Simulation summary

At the r2SCAN+rVV10 level, the band of the N-C stretch of CH3 bonded to N (mixed with the N-C stretch of CH2 bonded to C and N; the higher in wavenumber of 2 such; one mode per cell) at the reacting site before the step O-H* + O-Hf(NEtMe)3* → (O)2Hf(NEtMe)2* + HNEtMe (earlier: Hf(NEtMe)4 binds at O-H and loses NEtMe as HNEtMe) on a-SiO2 with 4.1 surface OH sites per nm² (1.5 nm² surface cell) (remark: such values missed their lab check in r2SCAN+rVV10; one small patch, and a learned potential made the glass) shows a band position (harmonic approximation) of 1132 1/cm.